Ba₃O₇Sc₂ (I4/mmm, no. 139) by r2SCAN => Dsw 1000 meV Å², exchange stiffness 4.2 pJ/m
Cl₆Cu₂NaRb₂ (C2/m, no. 12) by r2SCAN => Dsw 68 meV Å², exchange stiffness 0.09 pJ/m
CrFr₂I₄ (I4/mmm, no. 139) by r2SCAN => Dsw 202 meV Å², exchange stiffness 1.0 pJ/m
ClNiO₂ (P1̄, no. 2) by r2SCAN => Dsw 176 meV Å², exchange stiffness 1.2 pJ/m
GdNi₂O₄ (Fd3̄m, no. 227) by r2SCAN => Dsw 100 meV Å², exchange stiffness 4.8 pJ/m
Ag₃Cd₄F₁₂ (Im3̄, no. 204) by r2SCAN => Dsw 71 meV Å², exchange stiffness 0.09 pJ/m
Ni₄PtY (Cmmm, no. 65) by r2SCAN => Dsw 770 meV Å², exchange stiffness 6.8 pJ/m
MoRh₂V₃ (Cmmm, no. 65) by r2SCAN => Dsw 947 meV Å², exchange stiffness 13 pJ/m
O₆ReSr₂Zn (I4/m, no. 87) by r2SCAN => Dsw 384 meV Å², exchange stiffness 1.2 pJ/m
Li₄O₅Ta (I4/m, no. 87) by r2SCAN => Dsw 620 meV Å², exchange stiffness 2.8 pJ/m
Ba2PdScO6 (Fm-3m) by r2SCAN => Dsw 633 meV Å², exchange stiffness 1.9 pJ/m
CdInNa₂O₄ (P2/m, no. 10) by r2SCAN => Dsw 668 meV Å², exchange stiffness 2.7 pJ/m
O₈OsSr₄Ti (Cmmm, no. 65) by r2SCAN => Dsw 282 meV Å², exchange stiffness 1.2 pJ/m
F₆LiRb₂Zn (R3̄m, no. 166) by r2SCAN => Dsw 188 meV Å², exchange stiffness 0.54 pJ/m
Ba₃HfO₉Rh₂ (P3̄m1, no. 164) by r2SCAN => Dsw 559 meV Å², exchange stiffness 2.2 pJ/m
Fe₄Ge₂Si₂Ti₃ (Immm, no. 71) by r2SCAN => Dsw 222 meV Å², exchange stiffness 4.5 pJ/m
Ag₃Ir₂LiO₆ (C2/m, no. 12) by r2SCAN => Dsw 516 meV Å², exchange stiffness 2.7 pJ/m
Cl₈NaV₂ (C2/m, no. 12) by r2SCAN => Dsw 114 meV Å², exchange stiffness 0.44 pJ/m
F₆KMgRb₂ (I4/m, no. 87) by r2SCAN => Dsw 179 meV Å², exchange stiffness 0.41 pJ/m
Cr₃RhV₄ (P4/mmm, no. 123) by r2SCAN => Dsw 10000 meV Å², exchange stiffness 24 pJ/m
BaBiCr2O8 (C2/m) by r2SCAN => Dsw 644 meV Å², exchange stiffness 1.2 pJ/m
Cl₆KRe (F4̄3m, no. 216) by r2SCAN => Dsw 474 meV Å², exchange stiffness 1.7 pJ/m
Cu3MgMn4O12 (Im-3) by r2SCAN => Dsw 166 meV Å², exchange stiffness 3.2 pJ/m
C14 Laves phase Co₂Nb by r2SCAN => Dsw 520 meV Å², exchange stiffness 20 pJ/m
CoNbNiZn (F4̄3m, no. 216) by r2SCAN => Dsw 550 meV Å², exchange stiffness 8.5 pJ/m
AlF₆Mg (Fm3̄m, no. 225) by r2SCAN => Dsw 510 meV Å², exchange stiffness 1.9 pJ/m
PdSc₆Sn₂ (P6̄2m, no. 189) by r2SCAN => Dsw 823 meV Å², exchange stiffness 6.4 pJ/m
Ruddlesden-Popper O₁₀Ru₃Sr₄ (I4/mmm, no. 139) by r2SCAN => Dsw 102 meV Å², exchange stiffness 1.1 pJ/m
Ba3YFe2O8 (P-3m1) by r2SCAN => Dsw 97 meV Å², exchange stiffness 1.5 pJ/m
RhPd6Ag (C2/m) by r2SCAN => Dsw 701 meV Å², exchange stiffness 8.2 pJ/m
K4NaMg3F12 (Im-3m) by r2SCAN => Dsw 434 meV Å², exchange stiffness 0.65 pJ/m
FeO₈Tc₂ (C2/m, no. 12) by r2SCAN => Dsw 100 meV Å², exchange stiffness 1.0 pJ/m